{"compound": "Sr2PdCu4Ga3", "space_group": "#115", "method": "r²SCAN", "mean Bader charge on strontium atoms [e]": 1.38, "mean Bader charge on palladium atoms [e]": -0.67, "mean Bader charge on copper atoms [e]": -0.39, "mean Bader charge on gallium atoms [e]": -0.17}
{"compound": "Sc4AgGa3", "space_group": "P4/mmm", "method": "r²SCAN", "mean Bader charge on scandium atoms [e]": 1.44, "mean Bader charge on silver atoms [e]": -1.34, "mean Bader charge on gallium atoms [e]": -1.47}